Simulation summary

formula  symmetry  system  theory  remark  result
HfScRu  Pmmm  1/1 SL  PBEsol  -  mean density of states in a window of roughly ±0.4 eV centred on E_F 0.799 states/eV per atom
Ba2Co3Rh3Pb4  P6/mmm  2 + 2 superlattice  LDA  -  mean density of states in a window of roughly ±0.4 eV centred on E_F 0.999 states/eV per atom; spin polarization P close to the Fermi level -30.14 %; maximum local spin moment 0.412 Bohr magnetons
Zn₂VSe₂S₂  P4̄  2/2 SL  PBEsol+SOC  -  mean density of states in a window of roughly ±0.4 eV centred on E_F 0.319 states/eV per atom; maximum local spin moment 1.060 Bohr magnetons; maximum absolute m_orb over all atomic sites 0.017 Bohr magnetons
Ni₆SnSb  P6̄m2  1/1 SL  HSE06  -  mean density of states in a window of roughly ±0.4 eV centred on E_F 0.415 states/eV per atom
HfZr3Ti3In  P-6m2  1 + 1 superlattice  HSE06  -  mean density of states in a window of roughly ±0.4 eV centred on E_F 0.616 states/eV per atom
Pt₄CuAuIn₂  P4/mmm  1/1 SL  LDA  -  mean density of states in a window of roughly ±0.4 eV centred on E_F 0.279 states/eV per atom
Mn2Co2SiGe  P-6m2  1 + 1 superlattice  HSEsol  -  mean density of states in a window of roughly ±0.4 eV centred on E_F 0.234 states/eV per atom; spin polarization P close to the Fermi level 0.97 %; maximum local spin moment 3.680 Bohr magnetons
Cu3Ti  Pmmn  -  AM05  -  mean density of states in a window of roughly ±0.4 eV centred on E_F 0.600 states/eV per atom
ordered Mo₀.₅W₀.₅  P4/nmm  4/4 SL  LDA  -  mean density of states in a window of roughly ±0.4 eV centred on E_F 0.602 states/eV per atom
LaAmI₆  P3̄  2/2 SL  v2-sregTM  doubtful  mean density of states in a window of roughly ±0.4 eV centred on E_F 0.899 states/eV per atom; spin polarization P close to the Fermi level 83.87 %
Nb₂Cd₃Ir₃  R3̄m  2/2 SL  r2SCAN  -  mean density of states in a window of roughly ±0.4 eV centred on E_F 0.469 states/eV per atom
ReTe2  P63/mmc  -  HSE06  -  mean density of states in a window of roughly ±0.4 eV centred on E_F 0.445 states/eV per atom
Ta₃FeNi  Cmme  2/2 SL  HSE06  -  mean density of states in a window of roughly ±0.4 eV centred on E_F 0.590 states/eV per atom; spin polarization P close to the Fermi level -12.33 %; maximum local spin moment 2.688 Bohr magnetons
NbMoS₄  R3̄m  2/2 SL  GFN1-xTB (tight binding)  doubtful: it relaxed to a cell whose proportions differ from the given one's by over 8%  mean density of states in a window of roughly ±0.4 eV centred on E_F 0.766 states/eV per atom
La₂CuAuIn₂Ga₄  Pmm2  1/1 SL  r2SCAN  -  mean density of states in a window of roughly ±0.4 eV centred on E_F 0.294 states/eV per atom
BaCu3Si  P4/nmm  -  LDA  -  mean density of states in a window of roughly ±0.4 eV centred on E_F 0.471 states/eV per atom